Simulation summary

| Formula | System | Functional | Result |
|---|---|---|---|
| vapor-phase conversion of TiH2F2 and BH3 into TiH3F and BH2F by exchange of ligands | - | ωB97X-D3(BJ) | length of the reacting Ti–F bond in the first reactant 1.74 Å; Mayer bond order of the first reactant's reacting titanium–fluorine bond 0.98; Ti Hirshfeld charge (first reactant) 0.68 e; length of the boron–hydrogen bond that reacts in the second reactant 1.20 Å; Mayer bond order of the reacting B-H bond in the second reactant 0.98; boron partial charge in reactant 2 (Hirshfeld scheme) 0.18 e |
| intermediate in the insertion channel leading to Ti(GeH2F)F3 in the gas-phase TiF4 + GeH2 reaction | 2S+1 = 1, bonds present: old and new, off-path structure | ωB97X-D3(BJ) | r(Ti–F) of the scissile bond 1.99 Å; Ti–F Mayer BO (bond cleaved in the reaction) 0.44; Ti-Ge bond distance (bond that forms during the reaction) 2.71 Å; Ti–Ge Mayer BO (bond made in the reaction) 0.45; Ge-F bond distance (bond that forms during the reaction) 1.97 Å; Ge–F Mayer BO (bond made in the reaction) 0.45 |